Calculated properties

Si(110), with one H on each top Si atom, reaction Si-H* + GeCl4 → Si-GeCl3* + HCl, 1.25 nm² cell, gas at 10 Pa / transition-state theory on HSE06-D3(BJ)//r2SCAN+rVV10 (remark: r2SCAN+rVV10 missed its lab check on sticking probabilities; with estimated vibrations) / log10 of the rate constant from the adsorbed state in s⁻¹ at 250 °C -10.3
amorphous RuO2 film on Ru(0001) bearing 3.8 OH/nm² (model of the native oxide on Ru), reaction O-H* + Ru(chd)(CO)3 → O-Ru(CO)3(chd·H)* (Ru(chd)(CO)3 = tricarbonyl(1,3-cyclohexadiene)ruthenium), cell footprint 1.57 nm², gas pressure set to 10 Pa / transition-state theory on optB88-vdW//r2SCAN+rVV10 (remark: r2SCAN+rVV10 missed its lab check on sticking probabilities; a lower, reacted state exists; its electronic state is in doubt; one patch of a glass that a learned potential made; other bonds change too; with estimated vibrations) / log10 of the rate constant from the adsorbed state in s⁻¹ at 250 °C 0.0
clean Ru(0001), reaction Ir(MeCp)(chd) → Ir(MeCp)* + chd* (Ir(MeCp)(chd) = (1,3-cyclohexadiene)(methylcyclopentadienyl)iridium), cell footprint 1.01 nm², gas pressure set to 10 Pa / transition-state theory on rev-vdW-DF2//r2SCAN+rVV10 (remark: this method missed its lab check on sticking probabilities; crowded by its periodic images; the adsorbed molecule has a nearly broken bond; the saddle covers only part of the step; with estimated vibrations) / log10 of the rate constant from the adsorbed state in s⁻¹ at 250 °C 0.2
clean Pt(111), reaction [C5H4N]* + MoO2Cl2 → Cl* + [C5H4N]MoO2Cl* at a full inhibitor layer of pyridine (bound by pyridine → C5H4N* + ½ H2; 4.2 per nm²), cell footprint 1.67 nm², gas pressure set to 10 Pa / transition-state theory on rev-vdW-DF2//r2SCAN+rVV10 (remark: not checked against measurements; an unconfirmed saddle; the adsorbed precursor is ionized, so this holds only at about one per cell; with estimated vibrations) / log10 of the rate constant from the adsorbed state in s⁻¹ at 400 °C -2.2
a-Si2N2O with NH2, OH and NH surface densities of 1.7, 3.4 and 3.4 nm⁻², reaction N-H* + RuCp2 → N-Ru(C5H5)* + CpH (RuCp2 = bis(cyclopentadienyl)ruthenium), cell footprint 1.18 nm², gas pressure set to 10 Pa / transition-state theory on optB88-vdW//r2SCAN+rVV10 (remark: r2SCAN+rVV10 missed its lab check on sticking probabilities; its edge-sharing tetrahedra may be unusually reactive; one patch of a glass that a learned potential made; the slab has a lower form; with estimated vibrations) / log10 of the rate constant from the adsorbed state in s⁻¹ at 250 °C -7.7
model of the native oxide film on cobalt, wurtzite CoO(0001) with bridging OH at a surface density of 5.7 nm⁻², reaction Ru(tmm)(CO)3 → C7H5O3Ru* + H* (by C-H scission, and then H2O leaves to the gas; Ru(tmm)(CO)3 = tricarbonyl(trimethylenemethane)ruthenium) at a full inhibitor layer of butanethiol (bound by BuSH + OH* → C4H9S* + H2O; 5.7 per nm²), less one molecule per cell,, cell footprint 1.40 nm², gas pressure set to 10 Pa / transition-state theory on optB88-vdW//r2SCAN+rVV10 (remark: not checked against measurements; from a constrained structure, not a true saddle; the highest top is that of the by-product's leaving; the true top may be higher; this method nearly closes the oxide's gap; with estimated vibrations) / log10 of the rate constant from the adsorbed state in s⁻¹ at 250 °C -18.5
amorphous MoO3 with 4.1 OH per nm² (a model of molybdenum's native oxide), carrying the product of MoOCl4 → MoOCl3* + Cl*, reaction MoOCl3* + H2 → MoHCl3(OH)*, cell footprint 1.46 nm², gas pressure set to 10 Pa / transition-state theory on rev-vdW-DF2//r2SCAN+rVV10 (remark: not checked against measurements; one patch of a glass that a learned potential made; the precursor's own reaction is doubtful; with estimated vibrations) / log10 of the rate constant from the adsorbed state in s⁻¹ at 250 °C -12.1
amorphous HfO2 with 6.7 OH per nm², reaction O-H* + Hf(NMe2)4 → O-Hf(NMe2)3* + HNMe2 (Hf(NMe2)4 = tetrakis(dimethylamido)hafnium) at a full inhibitor layer of (3-aminopropyl)triethoxysilane (bound by APTES + H* → SiC7H18NO2* + C2H6O; 1.7 per nm²), 1.19 nm² cell, gas at 10 Pa / transition-state theory on HSE06-D3(BJ)//r2SCAN+rVV10 (remark: not checked against measurements; from a constrained structure, not a true saddle; one patch of a glass that a learned potential made; the true top may be higher; with estimated vibrations) / log10 of the rate constant from the adsorbed state in s⁻¹ at 250 °C -7.5
amorphous Al2O3 with 7.2 OH/nm², reaction O-[C3H9Si]* + MoO2(acac)2 → O-MoO(acac)2(O[C3H9Si])* (MoO2(acac)2 = bis(acetylacetonato)dioxomolybdenum) at a full inhibitor layer of (dimethylamino)trimethylsilane (bound by SiMe3(NMe2) + H* → SiC3H9* + C2H7N; 2.7 per nm²), cell footprint 1.11 nm², gas pressure set to 10 Pa / transition-state theory on HSE06-D3(BJ)//r2SCAN+rVV10 (remark: not checked against measurements; one patch of a glass that a learned potential made; the slab has a lower form; with estimated vibrations) / log10 of the rate constant from the adsorbed state in s⁻¹ at 250 °C -9.8
amorphous SiO2 with 4.1 OH/nm², reaction O-H* + CoCp(CO)2 → O-Co(CO)2* + CpH (CoCp(CO)2 = dicarbonyl(cyclopentadienyl)cobalt) at a full inhibitor layer of (dimethylamino)trimethylsilane (bound by SiMe3(NMe2) + H* → SiC3H9* + C2H7N; 2.8 per nm²), less one molecule per cell,, cell footprint 1.45 nm², gas pressure set to 10 Pa / transition-state theory on ωB97M-V//r2SCAN+rVV10 (remark: not checked against measurements; one patch of a glass that a learned potential made; the slab has a lower form; with estimated vibrations) / log10 of the rate constant from the adsorbed state in s⁻¹ at 250 °C -10.9
bare Cu(111), reaction Hf(OiPr)4 → Hf(OiPr)3* + OiPr* (Hf(OiPr)4 = tetraisopropoxohafnium) at a full inhibitor layer of acetic acid (bound by AcOH → C2H3O2* + ½ H2; 6.7 per nm²), 1.48 nm² cell, gas at 10 Pa / transition-state theory on optB88-vdW//r2SCAN+rVV10 (remark: not checked against measurements; a higher saddle may lie on the way; a surface atom is drawn up, over an unknown barrier; from a constrained structure, not a true saddle; the inhibitors move aside, over an unknown barrier; with estimated vibrations) / log10 of the rate constant from the adsorbed state in s⁻¹ at 250 °C -9.7
AlN(0001), with NH2 on three in four of the top Al atoms and NH3 on the rest, carrying the product of N-H* + MoO2Br2 → N-MoO2Br* + HBr, reaction MoO2Br* + H2 → MoHOBr(OH)*, 1.00 nm² cell, gas at 10 Pa / transition-state theory on optB88-vdW//r2SCAN+rVV10 (remark: not checked against measurements; the adsorbed and transition states count from slightly different forms of the surface; the polar slab has an unscreened field; the precursor's own reaction is doubtful; the reference surface relaxed to a lower form; with estimated vibrations) / log10 of the rate constant from the adsorbed state in s⁻¹ at 250 °C -3.9
clean Rh(111), reaction HfCl4 → HfCl3* + Cl* at a full inhibitor layer of butanethiol (bound by BuSH → C4H9S* + ½ H2; 7.0 per nm²), less one molecule per cell,, cell footprint 0.99 nm², gas pressure set to 10 Pa / transition-state theory on rev-vdW-DF2//r2SCAN+rVV10 (remark: not checked against measurements; from a constrained structure, not a true saddle; its electronic state is in doubt; r2SCAN+rVV10's magnetism here may be an artefact; the inhibitors move aside, over an unknown barrier; the reference layer relaxed to a lower form; the top may be a constrained point on the way into the layer; with estimated vibrations) / log10 of the rate constant from the adsorbed state in s⁻¹ at 250 °C -19.5
β-Si3N4(0001) with 6.0 OH and 6.0 NH per nm², carrying the product of O-H* + Mo(C6H6)2 → O-Mo(C6H6)(C6H6·H)*, reaction Mo(C6H6)(C6H6·H)* + H2 → MoH(C6H6)(C6H6·H)* + H* (with that H on an atom that held the fragment), cell footprint 1.50 nm², gas pressure set to 10 Pa / transition-state theory on HSE06-D3(BJ)//r2SCAN+rVV10 (remark: not checked against measurements; a higher saddle may lie on the way; a lower path may exist; the slab has a lower form; with estimated vibrations) / log10 of the rate constant from the adsorbed state in s⁻¹ at 250 °C 1.5
clean Mo(110), reaction Mo(CO)6 → Mo(CO)5* + CO* at a full inhibitor layer of (dimethylamino)dimethyl(octyl)silane (bound by SiMe2(nOct)(NMe2) → SiC12H28N* + ½ H2; 2.6 per nm²), cell footprint 1.54 nm², gas pressure set to 10 Pa / transition-state theory on optB88-vdW//r2SCAN+rVV10 (remark: not checked against measurements; from a constrained structure, not a true saddle; other bonds change too; the inhibitors move aside, over an unknown barrier; the top may be a constrained point on the way into the layer; with estimated vibrations) / log10 of the rate constant from the adsorbed state in s⁻¹ at 250 °C -25.3
hydroxylated wurtzite ZnO(0001) (5.6 bridging OH/nm²), reaction O-H* + Hf(NMe2)4 → O-Hf(NMe2)3* + HNMe2 (Hf(NMe2)4 = tetrakis(dimethylamido)hafnium) at a full inhibitor layer of aniline (bound by aniline + OH* → C6H6N* + H2O; 4.9 per nm²), less one molecule per cell,, cell footprint 1.44 nm², gas pressure set to 10 Pa / transition-state theory on HSE06-D3(BJ)//r2SCAN+rVV10 (remark: not checked against measurements; from a constrained structure, not a true saddle; its electronic state is in doubt; the polar slab has an unscreened field; with estimated vibrations) / log10 of the rate constant from the adsorbed state in s⁻¹ at 250 °C -30.8
clean TiN(100), reaction MoF6 → MoF5* + F* at a full inhibitor layer of acetic acid (bound by AcOH → C2H3O2* + ½ H2; 5.6 per nm²), cell footprint 1.78 nm², gas pressure set to 10 Pa / transition-state theory on rev-vdW-DF2//r2SCAN+rVV10 (remark: not checked against measurements; each molecule is taken to wait as the bound ion; from a constrained structure, not a true saddle; its electronic state is in doubt; the adsorbed precursor is ionized, so this holds only at about one per cell; the inhibitors move aside, over an unknown barrier; the top may be a constrained point on the way into the layer; with estimated vibrations) / log10 of the rate constant from the adsorbed state in s⁻¹ at 400 °C -1.4
amorphous WO3 with 4.1 OH per nm² (a model of tungsten's native oxide), carrying the product of O-H* + Ru(EtCp)(dmpd) → O-Ru(EtCp)* + Hdmpd, reaction Ru(EtCp)* + H2 → RuH(EtCp)* + H* (with that H on an atom that held the fragment), cell footprint 1.46 nm², gas pressure set to 10 Pa / transition-state theory on optB88-vdW//r2SCAN+rVV10 (remark: not checked against measurements; one patch of a glass that a learned potential made; the adsorbed and transition states count from slightly different forms of the surface; the precursor's own reaction is doubtful; the reference surface relaxed to a lower form) / log10 of the rate constant from the adsorbed state in s⁻¹ at 250 °C 1.5
H-terminated Si0.5Ge0.5(100)-(2×1) (one H per dimer atom), reaction Si-H* + Si3H8 → Si-SiH(SiH3)2* + H2, cell footprint 1.22 nm², gas pressure set to 10 Pa / transition-state theory on optB88-vdW//r2SCAN+rVV10 (remark: r2SCAN+rVV10 missed its lab check on sticking probabilities; one random arrangement of the alloy; with estimated vibrations) / log10 of the rate constant from the adsorbed state in s⁻¹ at 250 °C -5.6
clean W(110), reaction Hf(MeCp)2Me2 → Hf(MeCp)Me2* + MeCp* (Hf(MeCp)2Me2 = dimethylbis(methylcyclopentadienyl)hafnium) at a full inhibitor layer of acetic acid (bound by AcOH → C2H3O2* + ½ H2; 7.4 per nm²), less one molecule per cell,, cell footprint 1.48 nm², gas pressure set to 10 Pa / transition-state theory on optB88-vdW//r2SCAN+rVV10 (remark: not checked against measurements; a surface atom is drawn up, over an unknown barrier; from a constrained structure, not a true saddle; its electronic state is in doubt; the inhibitors move aside, over an unknown barrier; with estimated vibrations) / log10 of the rate constant from the adsorbed state in s⁻¹ at 250 °C -47.9
hydroxylated m-ZrO2(-111) with 4.5 bridging OH/nm², reaction MoO2(acac)2 → MoO2(acac)* + acac* (MoO2(acac)2 = bis(acetylacetonato)dioxomolybdenum), cell footprint 1.33 nm², gas pressure set to 10 Pa / transition-state theory on ωB97M-V//r2SCAN+rVV10 (remark: r2SCAN+rVV10 missed its lab check on sticking probabilities; a lower path may exist; includes a rearrangement of the surface; the saddle may be that of another motion; with estimated vibrations) / log10 of the rate constant from the adsorbed state in s⁻¹ at 250 °C 5.3
clean NiAl(110), reaction Ru(dmbd)(CO)3 → C9H9O3Ru* + H* (by C-H scission; Ru(dmbd)(CO)3 = tricarbonyl(2,3-dimethylbutadiene)ruthenium), cell footprint 0.92 nm², gas pressure set to 10 Pa / transition-state theory on rev-vdW-DF2//r2SCAN+rVV10 (remark: this method missed its lab check on sticking probabilities; other bonds change too; the adsorbed molecule has a nearly broken bond; with estimated vibrations) / log10 of the rate constant from the adsorbed state in s⁻¹ at 250 °C 3.0
amorphous Ta2O5 carrying chemisorbed O-Ru(EtCp)* (from Ru(EtCp)(dmpd) + O-H*, Hdmpd eliminated), 4.7 OH per nm², reaction Ru(EtCp)* + H2 → RuH* + EtCpH, cell footprint 1.27 nm², gas pressure set to 10 Pa / transition-state theory on HSE06-D3(BJ)//r2SCAN+rVV10 (remark: not checked against measurements; a bond of the adsorbed molecule is much longer than in the gas; from a constrained structure, not a true saddle; one patch of a glass that a learned potential made; the precursor's own reaction is doubtful; the slab has a lower form; with estimated vibrations) / log10 of the rate constant from the adsorbed state in s⁻¹ at 250 °C 4.8